Calculated properties

trigonal TiMnSe4 in P-3m1, No. 164 was studied in r²SCAN, where its atomic volume equals 22.9 A^3/atom.
Within HSE06 with spin-orbit coupling where it matters, at 300 K, monoclinic CdAg2SiSe2S2 in C2, No. 5 is found to have a valence-band DOS effective mass md* from HSE06 of 1.69 m0.
LiTl4F5 in I4/m was studied in r²SCAN, where its shear elastic modulus equals 12 GPa and its elastic modulus (E) equals 31 GPa.
Within r2SCAN+U, tetragonal MoMg2O4 in P4122, No. 91 is found to have a phonon mean free path at 50% cumulative lattice thermal conductivity at 300 K (BTE, r2SCAN+U) of 96.0 nm, a Γ_4ph/Γ_total of heat-carrying phonons at 300 K (r2SCAN+U, BTE) of 3.0 % and a Δκ_lat/κ_lat on full isotopic enrichment of every element (r2SCAN+U, 300 K) of 3.4 %.
Experimentally, Ti (α, hcp, P63/mmc) has a density of 4.507 g/cm³. fcc Ti was studied in r²SCAN, where its crystal density equals 4.51 g/cm^3, its signed distance to the hull of all other phases (positive above) equals 86 meV per atom and its DOS(EF) equals 1.38 per eV per atom.
BiCoTeO6 in P-31c was studied in r2SCAN+U, where its net magnetic moment μ equals 0.00 Bohr magnetons per atom.
chalcopyrite ZnGeSb2 in I-42d, No. 122 was studied in r2SCAN+rVV10, where its net magnetic moment μ equals 0.00 Bohr magnetons per atom.
Within strained cells' levels (r2SCAN, without spin-orbit coupling), orthorhombic ScYSe3 in Cmcm, No. 63 is found to have a deformation potential Ξ of the conduction band of 2.9 eV.
Within r2SCAN+rVV10, orthorhombic Ca2GeS4 in Pnma, No. 62 is found to have a formation enthalpy of -1.61 eV per atom.
Within r²SCAN, hexagonal SnMn in P6/mmm, No. 191 is found to have a net magnetic moment μ of 0.00 Bohr magnetons per atom.
Within HSE, GdAsTe in Pnma is found to have a calculated minimum direct band gap of 0.54 eV and a calculated E_gap with SO coupling of 0.48 eV.
Within r²SCAN, cubic FeMg3Sc4 in Im-3m, No. 229 is found to have a formation enthalpy of 0.06 eV per atom.